{"formula": "α-AlF3(01-12) at the pentacoordinated surface site", "case": "top Al atom (originally bonded to 5 F) carrying 1 Br (the surface has 1 F fewer), 1.92 nm² surface cell", "xc": "r²SCAN+rVV10", "remark": "a state may be metastable", "Bader charge q of the aluminum atom [e]": 2.64, "Δz of the Al atom (positive outward) [Å]": 0.10, "shortest surface bond of the Al atom [Å]": 1.75, "number of remaining Al–surface bonds": 5}